- neutral complex [Ce(C10H13N2O8)(H2O)2] in water, distorted dodecahedral, doublet, ligand bound by 2 amine N and 4 carboxyl O, protonated at carboxyl O; ligand, in any protonation state: ethylenediaminetetraacetate: B3LYP-D4/C-PCM with no outer waters shortest Ce–O bond distance to the ligand's carboxyl O 2.411 Å, longest bond distance between Ce and a carboxyl O of the ligand 2.630 Å, shortest interatomic distance from Ce to the ligand's amine N 2.732 Å, longest cerium–amine N bond length 2.790 Å, d(Ce–OH2) 2.629 Å
- neutral complex [Ce(C6H6NO6)(H2O)5] in water, distorted capped square antiprismatic, doublet, ligand bound by 1 amine N and 3 carboxyl O; ligand, in any protonation state: nitrilotriacetate: B3LYP-D4/C-PCM with no outer waters shortest Ce–O bond distance to the ligand's carboxyl O 2.452 Å, longest bond distance between Ce and a carboxyl O of the ligand 2.477 Å, bond length d(Ce–N) to the amine donor 2.762 Å, distance from Ce to the nearest coordinated water oxygen 2.632 Å, d_max(Ce–OH2) 2.708 Å